First-principles data

Crystal & System & Theory & Remark & Spontaneous polarization normal to (001) (counted from cubic fluorite) [μC/cm²] \\
\hline
bulk polar (Pca21) ZrO2 & stress-free & r2SCAN+rVV10 & not checked against measurements & 54.3 \\